Calculated properties

1. amorphous multicomponent oxide with In, Ga and Zn cations in a mole ratio of 2:1:1, O atom (bonded to 2 In and 1 Ga; 2.74 Å from the defect) at an O vacancy with one H 3.1 Å away (charge -1; as H on metal; the missing O was bonded to 1 Ga and 2 Zn; the metals nearest to the vacant site are Zn at 1.6 Å, Ga at 1.6 Å, Zn at 2.2 Å, Zn at 2.6 Å and In at 3.3 Å): LAK on r2SCAN geometries (remark: such values missed their lab check; a learned potential made the glass; the structure isn't a minimum in HSE06; it may ionize in a larger cell; metals trap two of the electrons, and in HSE06 such forms are almost never as stable as charge +1) quadrupole coupling C_Q of ¹⁷O 5.76 MHz
2. β-gallium oxide in C2/m, defect pair of Ga-site Li and Ga-site Al (Li<sub>Ga</sub>–Al<sub>Ga</sub>), charge 0, spin 1, on the Ga site with 4 O at a mean 1.84 Å and the Ga site with 6 O at a mean 2.00 Å, about C1 symmetry, nucleus: O with 2 Ga at 1.89 to 2.01 Å and 1 Li at 1.96 Å, with the most spin: HSE06 principal ¹⁷O hyperfine value (smallest in size) 32.6 MHz, principal ¹⁷O hyperfine value (middle in size) 33.8 MHz, principal ¹⁷O hyperfine value (largest in size) -155 MHz, core-polarization part of the isotropic ¹⁷O hyperfine coupling 53.8 MHz
3. O_i defect in amorphous In-Ga-Zn oxide, cation ratio In:Ga:Zn = 3:1:2, where, in charge state 0, a peroxide bond joins an O lying 1.93 Å from Zn and 2.44 Å from In to an O lying 2.27, 2.31 and 2.32 Å from three In atoms, E<sub>F</sub> at the conduction band bottom, referenced to half the energy of O<sub>2</sub>: HISS (remark: a learned potential made the glass; not checked against measurements, and a related check on crystals missed; one site in one model) formation energy (charge 0) 1.17 eV
4. van der Waals stack of 3 MoSe<sub>2</sub> monolayers in AbA/BcB/AbA registry, stacking notation starts at the bottom, capitals mark anions: rev-vdW-DF2 (remark: not checked against measurements; sensitive to the choice of valence shells) interlayer binding energy (per interface) 22.58 meV/Å²
5. C diffusion along the (10-13)[1-210] symmetric tilt grain boundary in hcp Ru: r²SCAN (remark: this method missed its lab check) migration barrier of the interstitial C (along [1-210]) 1.60 eV, migration barrier of the interstitial C (along [30-3-2]) 2.55 eV
6. Si0.5Ge0.5(100)-(2×1), with one H on each dimer atom, etch step (*Ge)(*Si)Ge(OH)2 + H2O(g) + H2O(g) → (*Ge)Ge(OH)3 + *SiH + H2O(g) (H2O breaking the Ge-Si back bond, with a second H2O as the proton's relay; once the site has reacted with 1 H2O), at the Ge that starts bonded to O at 1.79, O at 1.80, Si at 2.40 and Ge at 2.44 Å, whose 2.40 Å bond breaks, 1.22 nm² cell: r2SCAN+rVV10 (remark: one random arrangement of the alloy) zero-point correction to the activation barrier (from the adsorbed state) -0.15 eV, zero-point correction to the transition-state energy (relative to the separated reactants) 0.06 eV, zero-point correction to the co-adsorption energy of both molecules before reaction 0.21 eV, zero-point correction to the reaction energy (from the separated reactants to the separated products) 0.00 eV
7. reaction ZrCp2Cl2* → Zr(cyclo[CCHCHCHCH])CpCl2* + H* on Si-terminated ZrSi2(021) (axes c < a < b): harmonic transition-state theory on RPBE//rev-vdW-DF2 (remark: the barrier may be far too high, as the path may not begin at the reactant's lowest pose) log10 of the backward rate constant in s⁻¹ (300 °C, per site at unit coverages) -4.5, log10 of the reaction probability per collision from the gas (300 °C) -22.4
8. interstitial Be atom in porous organosilicate glass (SiCOH) with two methyls per three Si atoms, q = +2, midgap Fermi level, mean over the most stable site in each supercell: PBEsol on r2SCAN geometries (remark: not checked against measurements; the glass is a bond-switching model) solution energy (against bulk Be) 1.81 eV, solution energy (against a free Be atom) -2.17 eV
9. perovskite BaZrO<sub>3</sub>:Al,Ta (1 Al_Zr + 1 Ta_Zr per 8 f.u.), lowest-energy configuration found, zero stress, space group P4/m, pseudocubic axes with a ≤ b ≤ c: LDA (remark: not checked against measurements; its symmetry isn't settled) lattice constant a 4.100 Å, lattice constant b 4.100 Å, lattice constant c 4.105 Å, volume per formula unit 69.00 Å³, mean bond angle at the anions that join octahedra 177.2 degrees
10. 2×1-reconstructed Si(100) slab with both atoms of every dimer singly H-terminated, C atom (in C5H7NiO2; bonded to 3 H and C; one of 2 alike) of the adsorbed product of the step Si-H* + Ni(acac)2 → Si-Ni(acac)* + Hacac, adsorbate coverage of 0.85 per nm²: PBEsol ΔSCF on r2SCAN+rVV10 geometries (remark: not checked against measurements; the product may have lower forms) core-level C 1s binding-energy shift (relative to C bonded to 3 H and C in gaseous Ni(acac)2) -0.85 eV
11. Mg at the Σ3 (112)[1-10] symmetric tilt grain boundary in fcc Ir, 1.38 solute atoms per nm²: r²SCAN (remark: this method missed its lab check) segregation energy from its most stable site in bulk Ir (negative if bound) (most stable site) -0.09 eV
12. clean Al(111) single-crystal surface, ordered monolayer of the alkyne C10H18 (R-C≡CH → RCC* + ½ H2, R = octyl), areal density 3.63 nm⁻², 1-molecule supercell: rev-vdW-DF2 (remark: not checked against measurements) work function of the uncoated surface 4.25 eV
13. homogeneous gas reaction in which GeCl<sub>4</sub> and In(CH<sub>3</sub>)<sub>3</sub> swap ligands to yield GeCl<sub>3</sub>CH<sub>3</sub> and In(CH<sub>3</sub>)<sub>2</sub>Cl: ωB97X-D3(BJ) Ge-Cl distance (reacting bond in the first reactant) 2.11 Å, Ge-Cl Mayer bond order (reacting bond in the first reactant) 1.12, Hirshfeld charge on the Ge in the first reactant 0.42 e, In-C distance (reacting bond in the second reactant) 2.15 Å, In-C Mayer bond order (reacting bond in the second reactant) 1.03, Hirshfeld charge on the In in the second reactant 0.60 e
14. CuPd in Pm-3m, cleavage on the (111) plane, cleaved between atomic layers 0.86 Å apart, one surface Cu-terminated and the other Pd-terminated: r²SCAN density of broken bonds 78.0 per nm², longitudinal elastic stiffness along the plane's normal 299 GPa
15. Ti<sub>2</sub>AlN in P6<sub>3</sub>/mmc, migration of the Na interstitial: optB86b-vdW on r2SCAN geometries (remark: not checked against measurements) migration barrier (within the (001) plane) 0.21 eV, upper bound on the migration barrier (in all three dimensions) 6.35 eV, solution energy at the highest saddle (against bulk Na) 4.98 eV
16. anatase cell of 16 TiO<sub>2</sub> units with 4 of its Ti sites occupied by P and 1 left vacant, most stable configuration found, fully relaxed cell, P1 symmetry: r2SCAN+rVV10 (remark: not checked against measurements) effective coordination number of P 3.9, largest displacement of P from its ideal site 1.11 Å, largest displacement of O from its ideal site 1.25 Å